gaseous LaCl3(SMe2)⁻, doublet, anion of: trichloro(dimethyl sulfide)lanthanum by ωB97X-D3(BJ) -> max. bond angle Cl-La-S 164 degrees